First-principles data

- bare Mo(110), surface Mo atom (bonded to 10 Mo, and to 2 C of the adsorbate; 0.1 Å above the adsorbate-free surface's top heavy atom; one of 2 alike) beside intact adsorbed benzene, coverage 0.89 per nm²: r2SCAN ΔSCF on r2SCAN+rVV10 geometries (remark: its lab check passed, but had no case like this) core-level Mo 3d5/2 binding energy (from the Fermi level, calibrated to one measured line) 227.77 eV, core-level Mo 3d5/2 binding-energy shift (relative to the substrate's own line) -0.13 eV, initial-state part of the Mo 3d5/2 shift (relative to the substrate's own line) -0.03 eV, final-state (screening) part of the Mo 3d5/2 shift (relative to the substrate's own line) -0.10 eV